Crystal; Space group; Method; Bulk modulus [GPa]
rhombohedral Pb3Sn2Se4Te; R3m, #160; DFT (PBEsol); 52
cubic RhZnSb; F-43m, #216; DFT (PBEsol); 124
monoclinic Cs2KInF4; Cm, #8; DFT (PBEsol); 18
monoclinic Cu2CdGeSeTe3; Cm, #8; PET-OMat-S (machine-learned potential); 48